Simulation summary

CoIr7 (Fm-3m, no. 225) / DFT (LDA) (remark: doubtful) / volume 13.5 Å³ per atom
Pd6CuAu2Zn3 (Cmmm, no. 65) / MACE-MPA-0 (machine-learned potential) / transverse speed of sound in a polycrystal 1.955 km/s / elastic Debye temperature 264.7 K